Calculated properties

formula  space group  case  functional  remark  result  experiment
Ta2WMo3  Amm2, no. 38  +6.75% shear strain between [001] and [100]  DFT (r2SCAN)  -  average nearest-neighbor distance ⟨d_NN⟩ 2.637 Å; minimum distance from Ta to its nearest neighbors 2.686 Å; maximum first-shell Ta–neighbour separation r_max 2.875 Å  -
CsInHf2O6  P4/mmm, no. 123  -  HSE06@PBE  -  computed lowest direct bandgap 1.673 eV  -
Mg2SnSe3  Immm, no. 71  on the lattice of Mg2SnS3  DFT (PBE)  -  hole effective mass m_h* harmonically averaged over directions 0.173 m₀  -
InAlNSb  P3m1, no. 156  -  PET-MAD-S 1.6 (machine-learned potential)  without LO-TO splitting  highest optical phonon frequency at Γ 678 cm^-1  -
Ni2CuSn  Ama2, no. 40  -1.2% biaxial strain in the (001) plane  PET-MAD-S 1.6 (machine-learned potential)  -  strain energy 2.957 meV per atom; half-trace of the in-plane stress tensor (compression negative) -2.996 GPa  -
tetragonal rutile tin(IV) oxide  -  +2% biaxial strain in the (110) plane, other dimensions held  HSEsol  -  computed lowest direct bandgap 2.258 eV  unstrained SnO2 (rutile, P42/mnm): band gap = 3.7 eV
Sn3Si3C2Ge4  Pmm2, no. 25  +2% biaxial strain in the (100) plane, other dimensions held  DFT-LDA  -  near-Fermi-level density of states (DOS, window half-width ≈ 0.4 eV) 0.162 states/eV per atom  -
LiIr2Sn  Fm-3m, no. 225  -  DFT (PBEsol)  -  volume per atom 14 Å^3/atom  -
TiWRuAl2  I4mm, no. 107  +1% uniaxial strain along [100]  MACE-MPA-0 (machine-learned potential)  -  volume per atom 15 Å^3/atom  -
Hf4Sn2SiGeO16  P-4m2  -  MACE-MPA-0+D3(BJ) (machine-learned potential)  -  formation enthalpy -2.8 eV atom⁻¹  -
GaAl3N4  Cc  -  DFT-LDA  doubtful  effective mass of electrons 0.37 m₀  -
CdSiSeTe2  R3m  -3.6% biaxial strain in the (0001) plane  r2SCAN+rVV10  doubtful: the k-mesh, or the interpolation on it, may be too coarse  near-Fermi-level density of states (DOS, window half-width ≈ 0.2 eV) 0.407 states/eV per atom  -
HfSSe  P3m1  -  PET-OMAD-S+D3(BJ) (machine-learned potential)  -  wavenumber of the lowest-lying optical phonon at the Brillouin zone centre (negative if imaginary) 114.0 cm^-1  -
TaNb5As3P3  Cm, no. 8  +3.6% shear strain between [010] and [001]  PET-OMat-S (machine-learned potential)  -  strain energy 11.26 meV per atom; shearing stress (τ) 5.902 GPa  -
Pb5SSeTe3  I4mm  -  DFT (PBE)  -  hole effective mass m_h* harmonically averaged over directions 0.154 m₀  -
Be2TeS  P-4m2, no. 115  -  DFT (PBE)  -  ρ_calc 4.008 g/cm3; average nearest-neighbor distance ⟨d_NN⟩ 2.238 Å; a 3.739 Å; c-axis length 5.265 Å; ⟨d_NN⟩ (Be site, 4-fold coordination) 2.292 Å  -